Calculated properties

HSE06 predicts that NaAlSe2 (#122) has a formation energy of -1.2 eV per atom.